Formula	Symmetry	Method	Formation energy from the elements [eV atom⁻¹]
Sn2AsS	R-3m	PBEsol	-0.24